Simulation summary

| Crystal | Symmetry | Case | Functional | Result |
|---|---|---|---|---|
| FeAlO4 | P2_1/c, monoclinic | lattice fixed to that of RuAlO4 | PBEsol | near-Fermi-level density of states (DOS, window half-width ≈ 0.4 eV) 0.362 states/eV per atom; degree of spin polarisation around E_F -38.88 %; largest local magnetic moment (spin contribution) 2.123 μB |
| Ni6Cu2SnPb11 | Pm, monoclinic | - | SOGGA11 | near-Fermi-level density of states (DOS, window half-width ≈ 0.4 eV) 0.517 states/eV per atom |
| V3MnGa2C2 | P3m1, trigonal | - | r2SCAN | near-Fermi-level density of states (DOS, window half-width ≈ 0.4 eV) 0.454 states/eV per atom; degree of spin polarisation around E_F -19.41 %; largest local magnetic moment (spin contribution) 2.872 μB |
| Sn2Si4C5Ge | Pmm2, orthorhombic | - | r2SCAN+SOC | near-Fermi-level density of states (DOS, window half-width ≈ 0.4 eV) 0.056 states/eV per atom |
| Nb2WSi3C6 | P3m1, trigonal | - | PBEsol | near-Fermi-level density of states (DOS, window half-width ≈ 0.4 eV) 0.389 states/eV per atom |
| PtPd2Cu9 | I4/mmm | I4/mmm order with 67% unlike pairs | N12 | near-Fermi-level density of states (DOS, window half-width ≈ 0.4 eV) 0.329 states/eV per atom |
| Zr4Ni5Ag3Sn4 | P-43m, cubic | - | PBEsol | near-Fermi-level density of states (DOS, window half-width ≈ 0.4 eV) 0.379 states/eV per atom |
| La3Cu4Ge4 | I-43m | - | MS1 | near-Fermi-level density of states (DOS, window half-width ≈ 0.4 eV) 0.510 states/eV per atom |